Computed values

[DFT (PBEsol)] ErCuGe (No. 194): ΔH_f = -0.7 eV/atom
[HSE06+D3(BJ)] C10H12Cl2AuN4O2 (No. 2) (remark: doubtful: it includes the strain energy of another functional's geometry): ΔH_f = -0.1 eV/atom
[DFT (PBEsol)] BaCaHgAs2 (Cmc21): ΔH_f = -0.9 eV/atom
[RPA@PBEsol] Ir2VAl (No. 225) (remark: doubtful: it includes the strain energy of another functional's geometry): ΔH_f = -0.6 eV/atom
[DFT (r2SCAN)] Na2LuScTe4 (No. 10): ΔH_f = -1.5 eV/atom
[DFT (PBEsol)] Cu2Hf3Si4 (No. 12): ΔH_f = -0.6 eV/atom
[MS1] Pb2ZrO4 (I4/mmm): ΔH_f = -2.0 eV/atom
[PET-OMAD-S (machine-learned potential)] ordered Cd0.5Zn0.5Se0.5Te0.5 (No. 9): ΔH_f = -0.5 eV/atom